DFT results

AlRhCo2 (Pmmm, No. 47) was studied in MACE-MPA-0 (machine-learned potential), where its K0 equals 179 GPa.

Within DFT-PBE, ordered Mg0.5Zn0.5O (P4/mmm, No. 123) is found to have a mass density of 5.101 g cm⁻³ and an average nearest-neighbour interatomic distance of 2.144 Å.

SnHfO4 (Cmmm, No. 65) was studied in DFT-PBEsol (remark: without LO-TO splitting), where its highest optical phonon frequency at Γ equals 762 cm-1.

CaAl2SnO6 (R32, No. 155) (at 5 GPa) was studied in CHGNet 0.3.0+D3(BJ) (machine-learned potential), where its atomic volume equals 9.8 Å3/atom.

ordered Ba0.5Sr0.5ZrO3 (Amm2, No. 38) was studied in DFT-PBE (remark: without LO-TO splitting), where its highest optical phonon frequency at Γ equals 727 cm-1.

Cu2BiGaO4 (P-3m1, No. 164) was studied in DFT-PBEsol, where its formation energy equals -0.98 eV atom⁻¹.

Within DFT-PBE, CdMnSe2 (C2/m, No. 12) is found to have a calculated band-gap energy of 0.34 eV.

Within DFT-PBEsol, Mn3Ag2Cu5 (P4/mmm) (+1.6% biaxial strain in the (001) plane) is found to have an atomic volume of 13.2 Å3/atom.